DFT results

Formula	Case	Functional	Remark	Binding energy, positive = bound, referenced to 2 separate F interstitial atoms 7.0 Å into the amorphous InGaZnO₄, at E_F = E_V(a-InGaZnO₄) [eV]
V_O + 2 F near the amorphous SiO₂/amorphous InGaZnO₄ interface, model 2	z = 6.6 Å into amorphous InGaZnO₄, with z = 0 at interface 1	r²SCAN	one site in one model; a nearby site is lower; a lower state of another sort isn't counted; a lower structure may be missing; not checked against measurements	3.63